Calculated properties

## gaseous RhCp(CO)(NMe3), name: carbonyl(cyclopentadienyl)(trimethylamine)rhodium
G0W0@ωB97X-D3(BJ)//ωB97X-D3(BJ) results
remark: not checked against measurements
binding energy of occupied level 7, counted from the highest, with levels of like energy grouped: 11.1 eV
binding energy of occupied level 8, counted from the highest, with levels of like energy grouped: 12.8 eV
binding energy of occupied level 9, counted from the highest, with levels of like energy grouped: 13.3 eV
binding energy of occupied level 10, counted from the highest, with levels of like energy grouped: 13.4 eV
binding energy of occupied level 11, counted from the highest, with levels of like energy grouped: 13.7 eV
binding energy of occupied level 12, counted from the highest, with levels of like energy grouped: 13.8 eV

## the gas-phase reaction [Be(OMe)2]2 → 2 Be(OMe)2
a collision-limit estimate on ωB97M(2)//PBE0-D3(BJ) results
remark: not checked against measurements
log10 of an upper bound on the high-pressure rate constant in s⁻¹ at 200 °C: -4.6
log10 of an upper bound on the high-pressure rate constant in s⁻¹ at 300 °C: -0.1
log10 of an upper bound on the high-pressure rate constant in s⁻¹ at 400 °C: 3.0

## otherwise clean Si(001)-2×1 with rebonded SB steps, reaction GeH3* → GeH2* + H* (decomposition of an adsorbed fragment; the group's H moves to a surface Si atom that is two bonds from its site, and its Ge atom bonds to a surface Si atom that is bonded to its site) at two neighbouring rebonded atoms at a step's foot (Si-GeH3 and Si-H), 4.73 nm² cell
r2SCAN+rVV10 results
remark: this method missed its lab check on barriers; a bare dimer is flat rather than buckled in some state; a spin crossing wasn't calculated; its electronic state is in doubt; the steps were kept buckled, though a level form with spins is lower in some methods
activation energy Ea: 0.57 eV
backward reaction barrier: 1.39 eV

## A-type lanthana, F_O–Zr_La pair, charge +2, on the O site with 6 La at 2.73 Å, atom: O with 1 Zr at 2.17 Å, 4 La at 2.70 to 2.88 Å and 2 O at 2.76 to 2.80 Å, 2.2 Å from the defect
r²SCAN results
net Bader charge on O in the ground state: -1.42 e
Δq_Bader(O) relative to the pristine bulk: 0.02 e

## bare (110)-oriented tantalum surface, ordered monolayer of the carboxylic acid C12H22O2 (R-COOH → RCOO* + ½ H2, R = undec-10-enyl), 5.21 molecules/nm², 2 per cell
BEEF-vdW on rev-vdW-DF2 geometries results
remark: not checked against measurements; a carboxylate has bent over, and binds through its carbon too
ΔE_rxn per molecule (vs uncoated surface + gas, negative if favourable): -3.11 eV

## OH-terminated α-cristobalite SiO2(101) with 4.9 single Si-OH groups per nm², band of the O-H stretch of weakly hydrogen-bonded OH bonded to Si (the lower in wavenumber of 2 such; 3 modes per cell) at the reacting site before the step O-H* + Hf(OiPr)4 → O-Hf(OiPr)3* + iPrOH, lateral cell size 1.6 nm²
PBEsol results
remark: not checked against measurements
IR intensity per cell with the field normal to the surface: 43 km/mol

## amorphous oxide with a metal composition of In:Ga:Zn = 5:1:6, O atom (bonded to 1 Ga and 2 Zn; to 1 In, 1 Ga and 1 Zn without the defect; 2.75 Å from the defect) at an O vacancy holding one H (charge -1; as H on metal; the missing O was bonded to 2 In and 2 Zn; nearest metals Zn at 1.8 Å, In at 1.9 Å, In at 1.9 Å, Zn at 2.5 Å and Zn at 3.1 Å)
r²SCAN results
remark: not checked against measurements; a learned potential made the glass; the structure isn't a minimum in HSE06; metals trap two of the electrons, and in HSE06 such forms are almost never as stable as charge +1; without the cell's charged background, about 0.2 eV higher per unit of positive charge; with the core hole its sign may differ
O 1s BE shift (initial state only) vs. mean O BE of the defect-free film: -0.20 eV
initial-state chemical shift of the O 1s XPS binding energy from the same atom's defect-free value: 0.14 eV

## the reaction CH3CH2I* → CH2CH2I* + H* on Rh(111) precovered with 1.9 (Cp) per nm², 1.57 nm² cell
harmonic transition-state theory on r2SCAN+rVV10//rev-vdW-DF2 results
remark: the same calculation in rev-vdW-DF2 missed its lab check on clean surfaces' barriers; an adsorbed state may be short-lived; only an estimate, as no saddle converged; the slab's lower magnetic state isn't used; further bonds break past the saddle
log10 of the reverse rate coefficient in s⁻¹ per surface site at 300 °C, for unit coverages of the reacting species: 7.5

## bare (111)-oriented aluminum surface, ordered monolayer of the alkyne C14H26 (R-C≡CH → RCC* + ½ H2, R = dodecyl), 4.15 molecules/nm², 2 per cell
rev-vdW-DF2 results
remark: this kind of calculation missed its lab check; such changes were mostly too negative; a thicker slab binds a little more weakly
coating-induced work function change: -1.39 eV

## β-ZrF4(-111) surface, reaction ZrH* + F* + H2(g) → ZrH2* + HF(g) at a top Zr atom (originally bonded to 6 F), lateral cell area of 1.80 nm²
RPBE//r2SCAN+rVV10 results
remark: not checked against measurements
reaction energy of the ligand's uptake: 1.67 eV

## H_i in the interfacial region of Al2O3 on Si(001), 0.8 Å into the Si from interface 1, the upper (001) face of Si against Al2O3, bonded to 1 O at charge +1, bonded to 1 Si at charge -1
HSE06 results
remark: one site in one model; a metastable level; its rebonding leaves an atom further out short of a bond; this method missed its lab check
(0/-1) charge transition level above the Si VBM: 0.83 eV
thermodynamic transition level (0/-1), energy below the conduction band minimum of Si: 0.30 eV
trap energy ET − EV for the 0/-1 transition, with respect to the a-Al2O3 valence band: 3.02 eV
CTL (0/-1) depth below the a-Al2O3 CBM: 2.42 eV

## elementary step *SiHOCH(CH3)2 → *SiOCH(CH3)2 + *H on the Si/Ti-terminated (131) facet of TiSi2 (C54 structure, a < b < c)
rev-vdW-DF2 results
remark: not checked against measurements
ΔEr (each adsorbed species calculated separately): -0.02 eV

## initially bare Ru(10-10), after adsorbing 1.1 Cl per nm², removal of one surface atom as Ru(g), 0.92 nm² cell
r2SCAN+rVV10 results
remark: not checked against measurements; an upper bound; its electronic state is in doubt; r2SCAN+rVV10's magnetism here may be an artefact
ΔE_removal at the most favorable site found, with any ligands drawn from the surface: 7.96 eV

## layered hexagonal GaN co-doped with 37.5 cat% Mg and 12.5 cat% W, held flat, no applied stress, one SQS realization with cell contents Ga24Mg18W6N48
r²SCAN results
remark: not checked against measurements; an electronic state is unsure
unit-cell edge length a: 3.448 Å
lattice constant c: 4.529 Å

## Na-Ga codoped zincblende ZnO with 16.7% and 16.7% of the cations replaced, respectively, no applied stress, one SQS realization with cell contents Zn32Na8Ga8O48
r2SCAN+rVV10 results
remark: not checked against measurements
total energy difference with respect to the wurtzite phase: 2.9 meV per formula unit

## a-Ga-Zn-O (cation ratio Ga:Zn = 5:1), mean spectrum of 8 random O atoms, melt-quench model no. 1, without defects, 1 eV smearing, energy calibration from the experimental ZnO peak position
r2SCAN with half a core hole results
remark: not checked against measurements; a learned potential made the glass
cross-section at the top of the only O K-edge NEXAFS peak: 1.12 Mb

## a-In-Zn-O (cation ratio In:Zn = 2:1), O atom (bonded to 4 In; 3.98 Å from the defect) at two interstitial H from a split H2 (charge 0; as one H on metal and a hydroxyl; the metals nearest to either H are Zn at 1.8 Å, In at 2.0 Å, Zn at 2.5 Å, In at 2.6 Å and In at 2.6 Å)
r²SCAN results
remark: not checked against measurements; a learned potential made the glass; with the core hole its sign may differ
O 1s BE shift (initial state only) vs. mean O BE of the defect-free film: -0.21 eV
initial-state chemical shift of the O 1s XPS binding energy from the same atom's defect-free value: -0.03 eV

## Ni2Al3 (P-3m1, no. 164), vacancy-mediated Li diffusion, substitutional on the Ni site, paired with V_Ni
optB86b-vdW on r2SCAN geometries results
remark: not checked against measurements
binding energy of the solute–vacancy pair (positive values mean binding): 0.07 eV

## ordered In0.125Al0.875N (Cm, no. 8), Cd_Al center, atomically ordered alloy, substitution at the 2a Wyckoff site, 4 neighbouring N atoms, average site–N distance 1.91 Å, atoms exchanged with the pure elements
HSE06 results
remark: not checked against measurements
formation energy E_f of the defect with charge +1 for a Fermi level at the top of the valence band: 5.90 eV

## a-In-Ga-O (cation ratio In:Ga = 2:1), O atom (bonded to 2 In and 2 Ga; 3.79 Å from the defect) at interstitial H (charge -1; as a hydroxyl; nearest metals Ga at 2.4 Å, In at 2.6 Å, Ga at 2.8 Å, In at 3.0 Å and In at 3.1 Å)
r²SCAN results
remark: not checked against measurements; a learned potential made the glass; metals trap two of the electrons, and in HSE06 such forms are almost never as stable as charge +1; without the cell's charged background, about 0.2 eV higher per unit of positive charge; with the core hole its sign may differ
O 1s BE shift (initial state only) vs. mean O BE of the defect-free film: -0.16 eV
initial-state chemical shift of the O 1s XPS binding energy from the same atom's defect-free value: -0.17 eV

## product complex of the gas-phase protolysis RhCp(CO)2 + HBr → RhBr(CO)2 + CpH, singlet state
ωB97M-V//ωB97X-D3(BJ) results
remark: not checked against measurements
relative enthalpy at 298 K (vs. separated reactants): -38.5 kJ mol⁻¹

## bare anatase TiO2(001) surface, etch step *TiF3 + HF(g) → *TiF3-F + H (on 1 OH) (HF splitting its H-F bond; once the site has reacted with 3 HF), lateral cell area of 1.28 nm²
HSE06-D3(BJ)//r2SCAN+rVV10 results
remark: not checked against measurements; the surface is metastable, as it has a lower form
energy barrier from the adsorbed state: 0.25 eV
ETS relative to the separated reactants: -0.37 eV
backward reaction barrier: 0.23 eV

## aqueous-phase Si–O bond breaking by OH⁻ in the Si(OH)3-OC2H5 cluster modelling deposited SiO2, with 3 extra explicit water molecules and 1 M etchant, via an associative route
r2SCAN-D4/SMD//B3LYP-D4 results
remark: this method missed its lab check; the change with temperature is unreliable
log10 of the per-bond transition state theory rate in s⁻¹ at 80 °C in 1 M etchant: 5.5

## amorphous Si3N4 functionalized with NH2 (4.3/nm²) and NH (4.3/nm²), etch step (*N)3Si(NH2) + HF(g) + NH3(g) → (*N)3SiF + NH3(g) + NH3(g) (HF replacing NH2, with NH3 as the proton's relay), scission of the 1.72 Å bond at the Si with starting Si-N bonds of 1.72, 1.75, 1.77 and 1.77 Å, in-plane cell area 1.16 nm²
RPBE//r2SCAN+rVV10 results
remark: r2SCAN+rVV10 missed its lab check on barriers; its edge-sharing tetrahedra may be unusually reactive; one patch of a glass that a learned potential made; one site of one small amorphous model; the barrier may be largely the molecule's release from another site; the surface is metastable, as it has a lower form
activation energy Ea with respect to the adsorbed reactant state: 1.41 eV

## Ba5Hf4O13 in the Ruddlesden-Popper structure, I4/mmm, zero stress, ideal RP cell axes, a ≤ b
r2SCAN+rVV10 results
remark: not checked against measurements
mean interoctahedral B–X–B bond angle: 179.4 deg

## interstitial C near the interface of SiO2 on the polar faces of 4H-SiC (model 3), 0.6 Å into the amorphous SiO2 from interface 2, the C face, (000-1), of 4H-SiC against SiO2, bonded to 1 C + 1 O at charge +2, bonded to 1 C + 1 H + 1 O + 1 Si at charge -2
HISS results
remark: one site in one model; includes a wider rearrangement of the stack; the same calculation in HSE06 missed its lab check
Hubbard U of the defect level, U_eff, with q = +1 as the middle charge state: -0.75 eV

## amorphous In-Ga-Zn oxide (In:Ga:Zn = 2:1:3), Zn atom (bonded to 4 O; 3.93 Å from the defect) at an O vacancy holding two H (charge +2; as one H on metal and a hydroxyl; the missing O was bonded to 4 In; nearest metals In at 2.2 Å, In at 2.2 Å, In at 2.5 Å, Zn at 3.0 Å and In at 3.1 Å)
HSE06 on r2SCAN geometries results
remark: such values missed their lab check; a learned potential made the glass; includes a lasting rearrangement of the glass
⁶⁷Zn quadrupolar coupling constant C_Q: -13.2 MHz

## monoclinic hafnia (P21/c, no. 14), Li_Hf center, C1 geometry, q = -1
PBEsol at r2SCAN's lattice results
mean Li–O distance (defect Li to 2 O neighbours): 1.980 Å
d(O–O) at the defect: 1.473 Å

## one additional N atom incorporated in an amorphous Ta50N32O18 matrix, single cell, lowest-energy site, Ta neighbors at 1.98, 2.01, 2.10 and 2.16 Å, no ZPE
PBEsol on rescaled r2SCAN geometries results
remark: not checked against measurements; a site's energy may be too low, if the glass itself settled; a most stable site has a host atom moved to another place, and a lower one may have been missed; a learned potential made the glass
ΔE_sol per atom from N2(g) at the lowest-energy site: -2.37 eV

## thermal ALD of W on W(110) from WOCl4, then AlH3(N(CH3)3), doses: 10 Pa for 2 s then 100 Pa for 10 s, with 5 s purges
a mean-field microkinetic model on optB88-vdW//rev-vdW-DF2 (worse than guessing on published processes) results
remark: this model missed its lab check; some by-products' volatility is assumed; saturation is unsure, as dense layers rebuild the surface; no growth of W, with solid AlN favoured; that may be false, as this functional puts deposition too far uphill; the co-reactant alone keeps depositing its own metal
net W GPC at 100 °C: 0.00 atoms/nm²

## a-In-Zn-O (cation ratio In:Zn = 1:2), In atom (bonded to 5 O at 2.07 to 2.19 Å), defect-free, melt-quenched sample 3
HSE06 on r2SCAN geometries results
remark: such values missed their lab check, which had only other elements; a learned potential made the glass
¹¹⁵In NQCC (C_Q): 303 MHz

## O/Si0.5Ge0.5(100)-p(2×2) (buckled dimers) at 1.6 O nm⁻², from the clean surface, reaction 1/2 O2(g) → O(surface), lateral cell area of 1.23 nm²
RPBE//r2SCAN+rVV10 results
remark: r2SCAN+rVV10 missed its lab check on metals; a rebuilt layer, which a real surface needn't reach; one random arrangement of the alloy
integral reaction energy at this coverage, averaged from zero coverage: -3.18 eV
avg. reaction energy, initial coverage 0.8 nm⁻², final coverage as stated: -3.15 eV